Lu4GeSe3 (No. 139) was studied in r2SCAN, where its shear modulus G equals 55 GPa and its Young's modulus E equals 135 GPa.